First-principles data

rev-vdW-DF2//r2SCAN+rVV10 run on a-SiO2 with an OH site density of 4.1 sites/nm², reaction Mo(cht)(CO)3 → Mo(cht)(CO)2* + CO (Mo(cht)(CO)3 = tricarbonyl(cycloheptatriene)molybdenum) at a full inhibitor layer of acetic acid (bound by AcOH + OH* → C2H3O2* + H2O; 3.4 per nm²), less one molecule per cell,, 1.45 nm² periodic slab model (remark: not checked against measurements; one patch of a glass that a learned potential made; the slab has a lower form) finished: overall reaction energy, separated reactants to separated products = 1.27 eV